wurtzite aluminium nitride, Ti-Be pair (Ti(Al)–Be(Al)), charge +1, spin 1/2, about Cs symmetry, nucleus: N with 4 Al at 1.89 to 1.90 Å, 2.89 Å from the atom with the most spin, mean of 2 alike / HSE06 / isotropic hyperfine parameter A_iso of ¹⁴N 3.50 MHz / nitrogen-14 anisotropic hyperfine parameter (A∥ − a)/2 2.48 MHz / ¹⁴N quadrupole coupling constant e²qQ/h 0.20 MHz / quadrupolar asymmetry parameter η_Q 0.48 / spin-up minus spin-down electron count in the atom's Voronoi cell 0.043 electrons / s-orbital spin population in the atom's PAW sphere 0.002 electrons
wurtzite gallium mononitride, F-Al pair (F(N)–Al(Ga)), charge +1, spin 1/2, about Cs symmetry, nucleus: N with 4 Ga at 1.94 Å, 1.94 Å from the atom with the most spin / r2SCAN on HSE06 geometries (remark: this charge is never the stable one; in a test radical the isotropic part was over 25% off the all-electron value) / isotropic hyperfine parameter A_iso of ¹⁴N 34.3 MHz / nitrogen-14 anisotropic hyperfine parameter (A∥ − a)/2 3.74 MHz
hexagonal boron nitride, Mg-B pair (Mg(B)–B(N)), at the measured lattice, charge 0, spin 1/2, about C1 symmetry, nucleus: N with 3 B at 1.44 to 1.45 Å, 3.15 Å from the atom with the most spin, mean of 2 alike / DD-PBE0 on HSE06 geometries / isotropic hyperfine parameter A_iso of ¹⁴N 3.57 MHz / nitrogen-14 anisotropic hyperfine parameter (A∥ − a)/2 1.19 MHz / ¹⁴N quadrupole coupling constant e²qQ/h -0.13 MHz / spin-up minus spin-down electron count in the atom's Voronoi cell 0.022 electrons